At the r2SCAN+rVV10 level, a shorted capacitor of polar (Pca21) Hf0.5Zr0.5O2 (111) between Ru(0001) electrodes (6 cation planes thick, ordered alloy, hcp Ru strained to fit the film, abrupt single-domain model, polarization counted from cubic fluorite, with W in place of all the outermost cations and 1 O added for each outermost cation at its top interface, polarized away from the top interface) (remark: not checked against measurements; the film became distorted at an interface) shows a zero-field OOP polarization of the mid-film geometry (ref. cubic fluorite) of 34.7 μC cm⁻², a displacement field D in the middle of the film of 35.4 μC cm⁻², an out-of-plane strain ε33 at the film's midplane (reference: bulk at the same in-plane lattice) of 0.1 % and a bulk ⟨Δz⟩ (mean out-of-plane polar cation–anion offset) of 0.17 Å.